Compound & Symmetry & Case & Theory & Remark & Result & experimental value \\
\hline
Sc4CSeS2 & Imma & Imma order with 46% unlike pairs & DFT (r2SCAN) & - & formation energy per atom -1.8 eV per atom & - \\
Hg$_2$Cd$_2$S$_3$Se & Pmm2 & - & TASK & - & calculated smallest valence-to-conduction band gap at the same k-point 1.187 eV & - \\
C$_{12}$H$_4$F$_4$Cl$_2$Se$_2$ & P-1 & - & r2SCAN+D3(BJ)-ATM & doubtful & harmonic average of the effective mass of holes over crystal directions 1.033 m_e & - \\
tetragonal tungstia & P4/ncc & uniaxial [001] strain of -1.5% & DFT (r2SCAN) & doubtful: the cell's symmetry or starting geometry may have kept it from a lower structure & average electron effective mass 0.27 m_e & unstrained WO3 (P21/c): electron mass 0.9 m_e (298 K, approximate value) \\